compound & system & functional & result \\
\hline
an isolated pair of neutral P and Sn atoms & lowest electronic state found, positive if the Sn end is positive & scalar-relativistic r2SCAN & dipole moment (2 Å apart) 2.02 D; dipole moment (2.2 Å apart) 1.66 D \\
titanium–gold neutral-atom pair in isolation & lowest electronic state found, positive if the Au end is positive & scalar-relativistic r2SCAN & dipole moment (0.7 Å apart) -3.19 D; dipole moment (0.8 Å apart) -2.83 D; dipole moment (0.9 Å apart) -3.03 D; dipole moment (1 Å apart) -3.49 D; dipole moment (1.1 Å apart) -3.97 D; dipole moment (1.2 Å apart) -4.36 D \\
argon–gallium neutral-atom pair in isolation & lowest electronic state found, positive if the Ga end is positive & scalar-relativistic r2SCAN & dipole moment (0.2 Å apart) 0.18 D; dipole moment (0.25 Å apart) -0.19 D; dipole moment (0.3 Å apart) -1.29 D; dipole moment (0.35 Å apart) -3.72 D; dipole moment (0.4 Å apart) -3.82 D; dipole moment (0.45 Å apart) -5.07 D \\
phosphorus–zirconium neutral-atom pair in isolation & lowest electronic state found, positive if the Zr end is positive & scalar-relativistic r2SCAN & dipole moment (0.2 Å apart) -0.71 D; dipole moment (0.25 Å apart) -1.50 D; dipole moment (0.3 Å apart) -2.50 D; dipole moment (0.35 Å apart) -3.10 D; dipole moment (0.4 Å apart) -3.45 D; dipole moment (0.45 Å apart) 2.17 D \\